## Li2TaO3 (space group Fddd), cadmium substitutional on lithium (site 1 of 2), 12.5% Cd doping
AM05 results
calculated largest energy gap near the Fermi level: 2.354 eV
calculated electronic gap between occupied and empty levels: 0.000 eV